Simulation summary

r²SCAN + Landauer transport gives Zn at the Σ5 (310)[001] symmetric tilt grain boundary in bcc W (substituting for W, 1.26 solute atoms per nm²) (remark: this method missed its lab check on pure metals' clean boundaries; may not be converged) an added area-specific resistance vs. the undoped boundary of 0.19 fΩ m², an area-specific resistance of 1.32 fΩ m², an electron reflection coefficient R (mean) of 53.5 % and a Landauer–Büttiker conductance per unit area of 0.4051 ×10¹⁵ S/m². r²SCAN + Landauer transport predicts that oxygen interstitial in an asymmetric Σ27 CSL boundary of fcc iridium, misorientation angle 35.4°, boundary planes (1 4̄ 1)/(1̄1 4̄ 5) (position 16 in the MLIP stability order of 123 sites (most stable = 1), coverage of 1.06 solute atoms per nm²) (remark: this method missed its lab check on pure metals' clean boundaries; the solute changed the boundary's structure) has an added area-specific resistance vs. the undoped boundary of -0.001 fΩ m², an area-specific resistance of 0.621 fΩ m², a 1 − T̄ for electrons incident from the (1 4̄ 1) grain (T̄ = mean transmission probability) of 56.3 %, a 1 − T̄ for electrons incident from the (1̄1 4̄ 5) grain (T̄ = mean transmission probability) of 55.4 % and a Landauer–Büttiker conductance per unit area of 0.8991 ×10¹⁵ S/m².